(HfO₂)₀.₈₈(MgO)₀.₁₂ glass by r²SCAN+rVV10 (remark: a learned potential made the glass) → harmonic heat capacity (100 K) 0.119 J/(g K), harmonic heat capacity (150 K) 0.178 J/(g K), harmonic heat capacity (200 K) 0.225 J/(g K), harmonic heat capacity (250 K) 0.260 J/(g K), harmonic heat capacity (300 K) 0.286 J/(g K), harmonic heat capacity (400 K) 0.319 J/(g K)
amorphous Ga13Se55Te32 by r²SCAN+rVV10 (remark: a learned potential made the glass) → harmonic heat capacity (100 K) 0.201 J/(g K), harmonic heat capacity (150 K) 0.232 J/(g K), harmonic heat capacity (200 K) 0.246 J/(g K), harmonic heat capacity (250 K) 0.253 J/(g K), harmonic heat capacity (300 K) 0.257 J/(g K), harmonic heat capacity (400 K) 0.261 J/(g K)
Si₀.₇₅B₀.₂₅O₀.₇₃₂N₀.₇₆₂ glass by r²SCAN+rVV10 (remark: a learned potential made the glass) → harmonic heat capacity (500 K) 1.01 J/(g K), harmonic heat capacity (600 K) 1.09 J/(g K)
(SiO₂)₀.₅₆(MgO)₀.₄₄ glass by r²SCAN+rVV10 (remark: a learned potential made the glass) → harmonic heat capacity (100 K) 0.278 J/(g K), harmonic heat capacity (150 K) 0.452 J/(g K), harmonic heat capacity (200 K) 0.594 J/(g K), harmonic heat capacity (250 K) 0.707 J/(g K), harmonic heat capacity (300 K) 0.798 J/(g K), harmonic heat capacity (400 K) 0.930 J/(g K)
Si₄₉H₄₀N₁₁ glass (ρ = 1.806 g/cm³) by r²SCAN+rVV10 (remark: a learned potential made the glass) → harmonic heat capacity (500 K) 1.16 J/(g K), harmonic heat capacity (600 K) 1.23 J/(g K)
amorphous Si57H26N17 at 2.243 g/cm³ by r²SCAN+rVV10 (remark: a learned potential made the glass) → harmonic heat capacity (100 K) 0.278 J/(g K), harmonic heat capacity (150 K) 0.449 J/(g K), harmonic heat capacity (200 K) 0.596 J/(g K), harmonic heat capacity (250 K) 0.714 J/(g K), harmonic heat capacity (300 K) 0.809 J/(g K), harmonic heat capacity (400 K) 0.943 J/(g K)
As₃₃Sb₃₂Te₃₅ glass (at.%) by r²SCAN+rVV10 (remark: a learned potential made the glass) → harmonic heat capacity (100 K) 0.181 J/(g K), harmonic heat capacity (150 K) 0.205 J/(g K), harmonic heat capacity (200 K) 0.215 J/(g K), harmonic heat capacity (250 K) 0.220 J/(g K), harmonic heat capacity (300 K) 0.223 J/(g K), harmonic heat capacity (400 K) 0.226 J/(g K)
amorphous As27Si23Se50 by r²SCAN+rVV10 (remark: a learned potential made the glass) → harmonic heat capacity (100 K) 0.222 J/(g K), harmonic heat capacity (150 K) 0.276 J/(g K), harmonic heat capacity (200 K) 0.309 J/(g K), harmonic heat capacity (250 K) 0.329 J/(g K), harmonic heat capacity (300 K) 0.342 J/(g K), harmonic heat capacity (400 K) 0.356 J/(g K)
(SiO₂)₀.₅₀₈(Al₂O₃)₀.₁₃(ZnO)₀.₂₃₇(BaO)₀.₁₂₄ glass by r²SCAN+rVV10 (remark: a learned potential made the glass) → harmonic heat capacity (500 K) 0.730 J/(g K), harmonic heat capacity (600 K) 0.769 J/(g K)
amorphous Hf70Zr20Al10 oxide by r²SCAN+rVV10 (remark: a learned potential made the glass) → harmonic heat capacity (500 K) 0.368 J/(g K), harmonic heat capacity (600 K) 0.381 J/(g K)
(B₂O₃)₀.₄₅(Al₂O₃)₀.₃₂(Y₂O₃)₀.₂₃ glass by r²SCAN+rVV10 (remark: a learned potential made the glass) → harmonic heat capacity (500 K) 0.851 J/(g K), harmonic heat capacity (600 K) 0.904 J/(g K)
B₇₂Si₂₀C₈ glass (ρ = 2.234 g/cm³) by r²SCAN+rVV10 (remark: a learned potential made the glass) → harmonic heat capacity (100 K) 0.223 J/(g K), harmonic heat capacity (150 K) 0.445 J/(g K), harmonic heat capacity (200 K) 0.661 J/(g K), harmonic heat capacity (250 K) 0.850 J/(g K), harmonic heat capacity (300 K) 1.01 J/(g K), harmonic heat capacity (400 K) 1.23 J/(g K)
Al₀.₅₈Zr₀.₄₂O₀.₇₃₄N₀.₆₅₁ glass by r²SCAN+rVV10 (remark: a learned potential made the glass) → harmonic heat capacity (100 K) 0.179 J/(g K), harmonic heat capacity (150 K) 0.300 J/(g K), harmonic heat capacity (200 K) 0.403 J/(g K), harmonic heat capacity (250 K) 0.485 J/(g K), harmonic heat capacity (300 K) 0.548 J/(g K), harmonic heat capacity (400 K) 0.632 J/(g K)
Ge₃₅Se₆₅ glass (at.%) by r²SCAN+rVV10 (remark: a learned potential made the glass) → harmonic heat capacity (100 K) 0.216 J/(g K), harmonic heat capacity (150 K) 0.262 J/(g K), harmonic heat capacity (200 K) 0.286 J/(g K), harmonic heat capacity (250 K) 0.298 J/(g K), harmonic heat capacity (300 K) 0.306 J/(g K), harmonic heat capacity (400 K) 0.314 J/(g K)
Si₀.₈₃Sr₀.₁₇O₀.₄₅₂N₀.₉₁₈ glass by r²SCAN+rVV10 (remark: a learned potential made the glass) → harmonic heat capacity (100 K) 0.199 J/(g K), harmonic heat capacity (150 K) 0.323 J/(g K), harmonic heat capacity (200 K) 0.433 J/(g K), harmonic heat capacity (250 K) 0.527 J/(g K), harmonic heat capacity (300 K) 0.607 J/(g K), harmonic heat capacity (400 K) 0.726 J/(g K)
amorphous Zr39La22Si20Y19 oxide by r²SCAN+rVV10 (remark: a learned potential made the glass) → harmonic heat capacity (100 K) 0.187 J/(g K), harmonic heat capacity (150 K) 0.281 J/(g K), harmonic heat capacity (200 K) 0.353 J/(g K), harmonic heat capacity (250 K) 0.406 J/(g K), harmonic heat capacity (300 K) 0.444 J/(g K), harmonic heat capacity (400 K) 0.495 J/(g K)
Fe₇₂Nb₁₁Si₉B₈ glass (at.%) by r2SCAN (remark: a learned potential made the glass) → harmonic heat capacity (100 K) 0.228 J/(g K), harmonic heat capacity (150 K) 0.317 J/(g K), harmonic heat capacity (200 K) 0.367 J/(g K), harmonic heat capacity (250 K) 0.397 J/(g K), harmonic heat capacity (300 K) 0.415 J/(g K), harmonic heat capacity (400 K) 0.436 J/(g K)
Fe₆₂B₃₁C₇ glass (at.%) by r2SCAN (remark: a learned potential made the glass) → harmonic heat capacity (500 K) 0.588 J/(g K), harmonic heat capacity (600 K) 0.604 J/(g K)
(ZrO₂)₀.₇₃₉(HfO₂)₀.₁₇₄(Y₂O₃)₀.₀₈₇ glass by r²SCAN+rVV10 (remark: a learned potential made the glass) → harmonic heat capacity (500 K) 0.482 J/(g K), harmonic heat capacity (600 K) 0.498 J/(g K)
amorphous Si48B18Zn18K16 oxide by r²SCAN+rVV10 (remark: a learned potential made the glass; the cells have voids) → harmonic heat capacity (100 K) 0.309 J/(g K), harmonic heat capacity (150 K) 0.434 J/(g K), harmonic heat capacity (200 K) 0.535 J/(g K), harmonic heat capacity (250 K) 0.619 J/(g K), harmonic heat capacity (300 K) 0.689 J/(g K), harmonic heat capacity (400 K) 0.797 J/(g K)
amorphous Ge40Sb14Te46 by r²SCAN+rVV10 (remark: a learned potential made the glass) → harmonic heat capacity (500 K) 0.235 J/(g K), harmonic heat capacity (600 K) 0.236 J/(g K)
(B₂O₃)₀.₃₉₂(Al₂O₃)₀.₂₇₅(SiO₂)₀.₃₃₃ glass by r²SCAN+rVV10 (remark: a learned potential made the glass) → harmonic heat capacity (100 K) 0.290 J/(g K), harmonic heat capacity (150 K) 0.451 J/(g K), harmonic heat capacity (200 K) 0.592 J/(g K), harmonic heat capacity (250 K) 0.713 J/(g K), harmonic heat capacity (300 K) 0.816 J/(g K), harmonic heat capacity (400 K) 0.976 J/(g K)
Ge₄₁As₂₀Te₃₁Se₈ glass (at.%) by r²SCAN+rVV10 (remark: a learned potential made the glass) → harmonic heat capacity (500 K) 0.271 J/(g K), harmonic heat capacity (600 K) 0.272 J/(g K)
Ge₃₅As₃₀S₃₅ glass (at.%) by r²SCAN+rVV10 (remark: a learned potential made the glass) → harmonic heat capacity (100 K) 0.245 J/(g K), harmonic heat capacity (150 K) 0.314 J/(g K), harmonic heat capacity (200 K) 0.352 J/(g K), harmonic heat capacity (250 K) 0.374 J/(g K), harmonic heat capacity (300 K) 0.387 J/(g K), harmonic heat capacity (400 K) 0.401 J/(g K)